Calculated properties

unpassivated Ge(111)-2×2 surface with germanium adatoms, reaction SiHCl3(g) → SiCl3* + H* (dissociative adsorption; SiCl3 goes to the Ge rest atom and H to the Ge adatom) at an adatom and the nearest rest atom (bare Ge and bare Ge), 1.66 nm² surface cell by r²SCAN+rVV10 → length of the newly formed Si-Ge bond in the product 2.38 angstrom, length of the newly formed H-Ge bond in the product 1.60 angstrom